Computed values

Cs2NiF5 [P4/mmm], -1.2% uniaxial strain along [001] / GGA-PBEsol / highest zone-center phonon frequency of the computed cell: 569.2 cm⁻¹ / largest single-site spin moment (m_max): 0.582 μB / strain energy: 0.615 meV per atom / uniaxial stress σ (positive in tension): -0.808 GPa
ordered Ti₀.₅Zr₀.₅S₁.₅Se₀.₅ [Pm] / r2SCAN+D3(BJ) / highest zone-center phonon frequency of the computed cell: 347.2 cm⁻¹
SrBiAsO₆ [P312] / BLYP / highest zone-center phonon frequency of the computed cell: 594.8 cm⁻¹ / mixing enthalpy with respect to P-31m SrBi₂O₆ and P-31m SrAs₂O₆: 25.22 meV per atom
Li₃H₂At [I4/mmm] / r²SCAN / highest zone-center phonon frequency of the computed cell: 830.9 cm⁻¹
SnPbSeTe [P4/nmm] / LDA / highest zone-center phonon frequency of the computed cell: 119.9 cm⁻¹
Cs2NaInBr3Cl3 [Fmm2] / r²SCAN / highest zone-center phonon frequency of the computed cell: 255.1 cm⁻¹
ordered SnPbS₁.₅Se₀.₅ [Pmmm] / r²SCAN / highest zone-center phonon frequency of the computed cell: 207.3 cm⁻¹
antiperovskite Sr3SnO [Pm-3m] / r²SCAN / highest zone-center phonon frequency of the computed cell: 251.1 cm⁻¹
MgHgTeSe [Pmm2] / r²SCAN / highest zone-center phonon frequency of the computed cell: 271.1 cm⁻¹ / mixing enthalpy with respect to P-4m2 MgHgTe₂ and P-4m2 MgHgSe₂: 14.09 meV per atom
KTlPdClBr₃ [Pm] / HSE / highest zone-center phonon frequency of the computed cell: 300.4 cm⁻¹ / mixing enthalpy with respect to Amm2 Tl₂PdClBr₃ and Amm2 K₂PdClBr₃: 0.662 meV per atom
C₂BiSbO₆ [R3m] / MACE-MPA-0+D3(BJ) (machine-learned potential) / highest zone-center phonon frequency of the computed cell: 1465 cm⁻¹
Ti₃Fe₂Ga₃ [P-62m] / SevenNet-l3i5 (machine-learned potential) / highest zone-center phonon frequency of the computed cell: 295.0 cm⁻¹
Sn3PbCl4I4 [P1] / r2SCAN+rVV10 / highest zone-center phonon frequency of the computed cell: 219.7 cm⁻¹ / mixing enthalpy with respect to C2/m PbClI and C2/m SnClI: 0.743 meV per atom
ordered BaI₁.₅Br₀.₅ [P-4m2] / PBEsol+D3 / highest zone-center phonon frequency of the computed cell: 102.7 cm⁻¹ / mixing enthalpy with respect to Fm-3m BaI₂ and Fm-3m BaBr₂: 18.17 meV per atom
Ga2SbTe2Se2 [Cm] / PET-MAD-S 1.6 (machine-learned potential) / highest zone-center phonon frequency of the computed cell: 260.4 cm⁻¹
ZnSnPAs [I212121] / HSE / highest zone-center phonon frequency of the computed cell: 334.9 cm⁻¹
Mg₃Hf₂ZrIr₃In₃ [Imm2] / HSE / highest zone-center phonon frequency of the computed cell: 314.2 cm⁻¹ / mixing enthalpy with respect to F-43m MgZrIrIn and F-43m MgHfIrIn: -0.400 meV per atom
silver gallium disulfide (AgGaS₂) [P3m1] / HSE / highest zone-center phonon frequency of the computed cell: 367.1 cm⁻¹
Mg₂MoO₅ [Cmcm] / r²SCAN / highest zone-center phonon frequency of the computed cell: 859.6 cm⁻¹
BeCd₃Te₄ [P-43m] / Hartree-Fock+SOC / highest zone-center phonon frequency of the computed cell: 343.8 cm⁻¹
lanthanum sesquioxide (La₂O₃) [P4₂/mcm] / r²SCAN / highest zone-center phonon frequency of the computed cell: 545.8 cm⁻¹
ordered Hg₀.₇₅Zn₀.₂₅Te [Pm] / PET-OMAD-S+D3(BJ) (machine-learned potential) / highest zone-center phonon frequency of the computed cell: 188.5 cm⁻¹
ordered AcLuTe₁.₅S₁.₅ [Cm] / GGA-PBEsol / highest zone-center phonon frequency of the computed cell: 295.8 cm⁻¹ / mixing enthalpy with respect to Cmcm AcLuS₃ and Cmcm AcLuTe₃: 40.98 meV per atom
GdSiO [C2/m], +1% [11-20] uniaxial strain / r²SCAN / highest zone-center phonon frequency of the computed cell: 496.1 cm⁻¹ / largest single-site spin moment (m_max): 6.906 μB / strain energy: 0.922 meV per atom / uniaxial stress σ (positive in tension): 1.658 GPa